Computed values

formula	symmetry	system	theory	CBM effective mass [m0]
Tl12NFBr8	P4/m, tetragonal	-	PBE	0.37
ScAlN2	P4/mmm	+3% biaxial strain in the (100) plane, other dimensions held	PBE	0.26